[r²SCAN+rVV10] (101) tetragonal Fe2B surface, 4.8 Å film: density of states N(E) averaged over approximately EF ± 0.2 eV = 0.443 states/eV per atom, electron spin polarization in an energy window around EF = -5.64 %, largest atomic spin magnetic moment = 2.823 μ_B
[DFT (PBEsol)] (10-10) Ta2NbC3 surface (space group P-3m1), 5.4 Å film: density of states N(E) averaged over approximately EF ± 0.2 eV = 0.365 states/eV per atom
[revPBE] Sn2Si3C4Ge (space group P3m1): density of states N(E) averaged over approximately EF ± 0.2 eV = 0.104 states/eV per atom
[DFT (PBE)] (111) face-centered cubic Ru surface, 15.4 Å film: density of states N(E) averaged over approximately EF ± 0.2 eV = 1.293 states/eV per atom
[PBE+D3(BJ)] (001) S surface (space group Cmmm), 15.5 Å film: density of states N(E) averaged over approximately EF ± 0.2 eV = 0.445 states/eV per atom
[revPBE] (010) beta-Ag2Te surface (space group P21/c), 8.8 Å film: density of states N(E) averaged over approximately EF ± 0.2 eV = 0.083 states/eV per atom
[WC] α-TiCl3 (space group R-3): density of states N(E) averaged over approximately EF ± 0.2 eV = 0.661 states/eV per atom, electron spin polarization in an energy window around EF = 99.91 %, largest atomic spin magnetic moment = 0.800 μ_B
[DFT (PBEsol)] (010) TiVSi4 surface (space group P21/m), 7.1 Å film: density of states N(E) averaged over approximately EF ± 0.2 eV = 0.551 states/eV per atom
[DFT (r2SCAN)] hcp Pd (space group P63/mmc), (0001) surface, 13.7 Å film: density of states N(E) averaged over approximately EF ± 0.2 eV = 2.089 states/eV per atom
[SCAN] dhcp Al (space group P63/mmc), (0001) surface, 7.1 Å film: density of states N(E) averaged over approximately EF ± 0.2 eV = 0.347 states/eV per atom
[DFT (r2SCAN)] CuSn4, slab cut parallel to the (110) plane, about 8 Å thick, with Au for the outermost Sn (remark: doubtful): density of states N(E) averaged over approximately EF ± 0.2 eV = 0.390 states/eV per atom
[vdW-DF-C09] (10-10) Au5CuSn6 surface (space group P-3m1), 11.2 Å film: density of states N(E) averaged over approximately EF ± 0.2 eV = 0.493 states/eV per atom
[DFT (LDA)] MoReS3Se (space group Pm), nanosheet, 2 layers: density of states N(E) averaged over approximately EF ± 0.2 eV = 0.539 states/eV per atom
[DFT (PBEsol)] (0001) MoRu3 surface (space group P63/mmc), 6.5 Å film: density of states N(E) averaged over approximately EF ± 0.2 eV = 1.061 states/eV per atom
[DFT (PBE)] (100) rutile VO2 surface, 6.9 Å film: density of states N(E) averaged over approximately EF ± 0.2 eV = 0.411 states/eV per atom, electron spin polarization in an energy window around EF = 95.66 %, largest atomic spin magnetic moment = 1.486 μ_B
[DFT (PBEsol)] TiCrAlC (space group P-3m1): density of states N(E) averaged over approximately EF ± 0.2 eV = 0.482 states/eV per atom
[DFT (PBE)] MgPtO2 (space group R-3m): density of states N(E) averaged over approximately EF ± 0.2 eV = 0.914 states/eV per atom, Fermi velocity averaged over the Fermi surface = 2.632 10⁵ m/s
[WC] (001) FeB-type HfSi surface (space group Pnma), 10.4 Å film: density of states N(E) averaged over approximately EF ± 0.2 eV = 0.613 states/eV per atom
[DFT (LDA)] (010) WVO4 surface (space group Cmmm), 10.1 Å film: density of states N(E) averaged over approximately EF ± 0.2 eV = 0.555 states/eV per atom
[DFT (r2SCAN)] (010) WMoC surface (space group Pna21), 12.2 Å film: density of states N(E) averaged over approximately EF ± 0.2 eV = 0.549 states/eV per atom
[DFT (LDA)] FeNiB2 (space group Pmn21), (010) surface, 5.1 Å film (remark: doubtful): density of states N(E) averaged over approximately EF ± 0.2 eV = 0.764 states/eV per atom
[DFT (PBEsol)] (110) TiNbGe4 surface (space group F222), 4.3 Å film: density of states N(E) averaged over approximately EF ± 0.2 eV = 0.543 states/eV per atom
[DFT (r2SCAN)] Ni2SbAs (space group P-6m2), (11-20) surface, 7.5 Å film: density of states N(E) averaged over approximately EF ± 0.2 eV = 0.549 states/eV per atom
[DFT (LDA)] FeCo4 (space group C2/m): density of states N(E) averaged over approximately EF ± 0.2 eV = 0.963 states/eV per atom, electron spin polarization in an energy window around EF = -69.50 %, largest atomic spin magnetic moment = 2.620 μ_B